Computed values

F-covered monoclinic ZrO2(-111), 18.0 F atoms/nm², reaction Zr* + PMe3(g) → Zr(PMe3)* at a top Zr atom (originally bonded to 6 F; already out on the surface, 6.4 Å from its lattice site), after surface restructuring, in a cell of 1.33 nm² / rev-vdW-DF2//r2SCAN+rVV10 (remark: not checked against measurements; a state may be metastable; the surface has many rebuilt forms, and lower ones may exist; the surface is metastable, as it has a lower form) / reaction energy ΔE for taking up the ligand: -1.41 eV
α-AlF3(01-12) at its sixfold site, reaction Al(acac)2* + F* + Sn(acac)2(g) → Al(acac)3* + SnF(acac)(g) at a top Al atom (originally bonded to 6 F), 1.92 nm² cell / r2SCAN+rVV10 (remark: not checked against measurements; a state may be metastable; crowded by its periodic images) / reaction energy ΔE for taking up the ligand: 0.64 eV
β-ZrF4(100) slab with one ZrF4 unit added, reaction Zr* + F* + CH3COOH(g) → Zr(CH3COO)* + HF(g) at the added Zr atom (originally bonded to 6 F), simulation cell with a 1.54 nm² cross-section parallel to the surface / ωB97M-V//r2SCAN+rVV10 (remark: not checked against measurements) / reaction energy ΔE for taking up the ligand: -0.67 eV
sixfold-coordinated site on GaF3(01-12), reaction Ga(OCH3)2* + F* + CH3OH(g) → Ga(OCH3)3* + HF(g) at a top Ga atom (originally bonded to 6 F), simulation cell with a 2.01 nm² cross-section parallel to the surface / ωB97M-V//r2SCAN+rVV10 (remark: not checked against measurements; a state may be metastable) / reaction energy ΔE for taking up the ligand: 0.32 eV
alpha-PdCl2(110), reaction Pd* + THF(g) → Pd(THF)* at a top Pd atom (originally bonded to 4 Cl), simulation cell with a 1.55 nm² cross-section parallel to the surface / rev-vdW-DF2//r2SCAN+rVV10 (remark: not checked against measurements; a state may be metastable) / reaction energy ΔE for taking up the ligand: -0.02 eV
CaF2(111), reaction Ca* + F* + H2(g) → CaH* + HF(g) at a top Ca atom (originally bonded to 7 F), 1.52 nm² cell / r2SCAN+rVV10 (remark: not checked against measurements) / reaction energy ΔE for taking up the ligand: 2.54 eV
(001) CuCl2 surface, reaction Cu* + Cl* + NH3(g) → Cu(NH2)* + HCl(g) at a top Cu atom (originally bonded to 4 Cl), simulation cell with a 1.67 nm² cross-section parallel to the surface / rev-vdW-DF2//r2SCAN+rVV10 (remark: not checked against measurements; a lower magnetic state may exist; its electronic state is in doubt) / reaction energy ΔE for taking up the ligand: 0.44 eV
(111) SrF2 surface, reaction Sr(HCOO)* + F* + HCOOH(g) → Sr(HCOO)2* + HF(g) at a top Sr atom (originally bonded to 7 F), simulation cell with a 1.29 nm² cross-section parallel to the surface / HSE06-D3(BJ)//r2SCAN+rVV10 (remark: not checked against measurements) / reaction energy ΔE for taking up the ligand: 0.08 eV
(110) ZnF2 surface, reaction Zn(acnac)* + F* + Hacnac(g) → Zn(acnac)2* + HF(g) (acnac = 4-iminopent-2-en-2-olate) at a top Zn atom (originally bonded to 5 F), simulation cell with a 1.65 nm² cross-section parallel to the surface / HSE06-D3(BJ)//r2SCAN+rVV10 (remark: not checked against measurements; a state may be metastable) / reaction energy ΔE for taking up the ligand: 0.67 eV
β-PbF2(111) surface, reaction Pb* + F* + HI(g) → PbI* + HF(g) at a top Pb atom (originally bonded to 7 F), simulation cell with a 1.35 nm² cross-section parallel to the surface / r2SCAN+rVV10 (remark: not checked against measurements; may include a rearrangement of the surface) / reaction energy ΔE for taking up the ligand: -0.75 eV
fluorinated α-Al2O3(0001), with 15.3 F per nm², reaction Al(CH3COO)2* + F* + CH3COOH(g) → Al(CH3COO)3* + HF(g) at a top Al atom (originally bonded to 3 O and 3 F), 1.37 nm² cell / ωB97M-V//r2SCAN+rVV10 (remark: not checked against measurements) / reaction energy ΔE for taking up the ligand: -0.20 eV
amorphous HfOF2, reaction Hf* + F* + HCOOH(g) → Hf(HCOO)* + HF(g) at a top Hf atom (originally bonded to 6 F), 1.39 nm² cell / RPBE//r2SCAN+rVV10 (remark: not checked against measurements; one site of one small amorphous model) / reaction energy ΔE for taking up the ligand: 0.33 eV